[r2SCAN+D3(BJ)-ATM] tetragonal intermetallic CaAu2In2 [No. 139]: E_form = -0.56 eV per atom
[rev-vdW-DF2] hexagonal intermetallic AuInBi [No. 186], (11-20)-oriented surface, 6.7 Å thick film: E_vac − EF = 4.52 eV
[r2SCAN] tetragonal intermetallic V2Sn [No. 139], (100)-oriented surface, 4.8 Å thick film: nearest-neighbor distance averaged over all atoms = 2.501 Å, extent of the slab's atomic coordinates along the surface normal = 3.942 Å, smallest interatomic separation = 2.388 Å
[PBEsol] Zr2Nb2C3 [R-3m], neutral Zr vacancy, 28-atom cell, from the pure elements: defect formation energy = 3.98 eV